1. InGaZnO₄ (amorphous, quench rate = 3 K/ps), O atom (of a hydroxyl; neighbours Ga at 1.88 Å (which has 4 O), Zn at 2.09 Å (4 O), Zn at 2.39 Å (4 O); H at 0.974 Å; 0.97 Å from the defect) at interstitial H (charge +1; as a hydroxyl; nearest metals Zn at 2.6 Å, Ga at 2.6 Å, Zn at 2.7 Å, In at 2.8 Å and In at 3.2 Å): HSE06 ΔSCF on r²SCAN geometries (remark: a learned potential made the glass; includes a lasting rearrangement of the glass; without the cell's charged background, about 0.2 eV higher per unit of positive charge) O 1s BE shift vs. mean O BE of the defect-free film 1.60 eV